{"formula": "AlScZn₄O₇", "sg": "P6₃/mmc", "xc": "LDA", "computed smallest valence-to-conduction band gap at the same k-point [eV]": 2.062}
{"formula": "Pb₂BaTe₃", "sg": "P-3m1", "case": "under biaxial strain of +1% in the (0001) plane, other dimensions fixed", "xc": "evGW0@PBEsol", "computed smallest valence-to-conduction band gap at the same k-point [eV]": 1.746, "median of the energy distribution of optical transitions [eV]": 3.332}
{"formula": "C₄H₅IN₂O", "sg": "P-1", "case": "under 4 GPa", "xc": "rVV10", "remark": "doubtful: the cell isn't fully relaxed", "computed smallest valence-to-conduction band gap at the same k-point [eV]": 3.215}
{"formula": "Ga4SiC4", "sg": "P63mc", "case": "+1.5% biaxial strain in the (0001) plane, other dimensions held", "xc": "GLLB-SC", "computed smallest valence-to-conduction band gap at the same k-point [eV]": 2.131}
{"formula": "Cd₃MgSeTe₃", "sg": "P3m1", "case": "biaxial ε∥ = -3.6%, (0001) plane", "xc": "HSE06", "computed smallest valence-to-conduction band gap at the same k-point [eV]": 1.333, "median of the energy distribution of optical transitions [eV]": 5.686, "strain energy [meV atom⁻¹]": 21.30, "⟨σ∥⟩ (tension positive) [GPa]": -2.821}
{"formula": "In₄HgSb₄Se", "sg": "R3m", "xc": "PBE0", "computed smallest valence-to-conduction band gap at the same k-point [eV]": 0.725}
{"formula": "PbCsI₃", "sg": "Cmcm", "xc": "WC", "computed smallest valence-to-conduction band gap at the same k-point [eV]": 2.238}
{"formula": "InScYN₃", "sg": "Imm2", "case": "uniaxial strain ε = -1.5% along [001]", "xc": "HSE06", "computed smallest valence-to-conduction band gap at the same k-point [eV]": 2.851}